Simulation summary

According to PBEsol+DMFT, a neutral Ni vacancy (11-fold site) in Fe-Ni compound Fe$_{2}$Ni$_{7}$ in P-62m, hexagonal (27-atom supercell) has a largest lasting moment of a d shell in the paramagnet of 2.354 μB and a largest instantaneous moment of a d shell of 2.642 μB.